Computed values

Within r2SCAN+U, tetragonal ZnNi2O4 in I41/a (at 600 kelvin) is found to have a lattice thermal conductivity within one 100 nm grain (a) of 6.2 W/(m K), a lattice thermal conductivity within one 100 nm grain (b) of 6.2 W/(m K) and a lattice thermal conductivity within one 100 nm grain (c) of 6.8 W/(m K). Within r²SCAN, orthorhombic LaCrSe3 in Pnma (at 600 kelvin) is found to have a lattice thermal conductivity within one 100 nm grain (a) of 1.1 W/(m K), a lattice thermal conductivity within one 100 nm grain (b) of 2.0 W/(m K) and a lattice thermal conductivity within one 100 nm grain (c) of 1.0 W/(m K). orthorhombic tellurium trioxide in Pnma (at 300 kelvin) was studied in r²SCAN, where its lattice thermal conductivity within one 100 nm grain (a) equals 23 W/(m K), its lattice thermal conductivity within one 100 nm grain (b) equals 22 W/(m K) and its lattice thermal conductivity within one 100 nm grain (c) equals 21 W/(m K). rhombohedral LiRuF6 in R-3 (at 300 kelvin) was studied in r²SCAN, where its lattice thermal conductivity within one 100 nm grain (a) equals 1.5 W/(m K), its lattice thermal conductivity within one 100 nm grain (b) equals 1.5 W/(m K) and its lattice thermal conductivity within one 100 nm grain (c) equals 1.6 W/(m K). triclinic MgFeSn2O6 in P1 (at 600 kelvin) was studied in r2SCAN+U, where its lattice thermal conductivity within one 100 nm grain (a) equals 3.4 W/(m K), its lattice thermal conductivity within one 100 nm grain (b) equals 3.3 W/(m K) and its lattice thermal conductivity within one 100 nm grain (c) equals 2.9 W/(m K). Within r2SCAN+rVV10, tetragonal AgCuCdGeSe4 in I-4 (at 300 kelvin) is found to have a lattice thermal conductivity within one 100 nm grain (a) of 0.88 W/(m K), a lattice thermal conductivity within one 100 nm grain (b) of 0.88 W/(m K) and a lattice thermal conductivity within one 100 nm grain (c) of 0.62 W/(m K). Within r²SCAN, monoclinic Ba2Mg3H10 in C2/m (at 300 kelvin) is found to have a lattice thermal conductivity within one 100 nm grain (a) of 2.4 W/(m K), a lattice thermal conductivity within one 100 nm grain (b) of 3.8 W/(m K) and a lattice thermal conductivity within one 100 nm grain (c) of 1.9 W/(m K). Within r²SCAN, trigonal Ca2SF2 in P-3m1 (at 600 kelvin) is found to have a lattice thermal conductivity within one 100 nm grain (a) of 2.6 W/(m K), a lattice thermal conductivity within one 100 nm grain (b) of 2.6 W/(m K) and a lattice thermal conductivity within one 100 nm grain (c) of 3.2 W/(m K).